Br4 Mg1 Sr1 (R-3m) by MS2 (remark: doubtful: it includes the strain energy of another functional's geometry) => E_form -1.8 eV per atom
O8 Si2 Sn1 Ti1 (P3), at 1.5 GPa by HSEsol => computed Eg (direct) 5.444 eV
W4S5Se3 (Pm), Pm order with 25% unlike pairs by DFT-HSE06 => computed Eg (direct) 1.806 eV
Pb1 S1 Se1 Zn1 (R3m) by DFT (LDA) (remark: doubtful: it includes the strain energy of another functional's geometry) => E_form -0.4 eV per atom